Compound; System; Functional; Si-N distance (bond to the leaving group) [Å]; Magnitude of the imaginary frequency [cm-1]
second transition state in the aqueous cleavage of the Si-N bond of Si(NH2)3-NH2 (a cluster model of silicon nitride) by HO2⁻ (keeping its O-O bond); "3 further explicit waters, etchant at 1 mol/L, associative path; at this point: H transfer"; B3LYP-D4/C-PCM; 1.771; 1053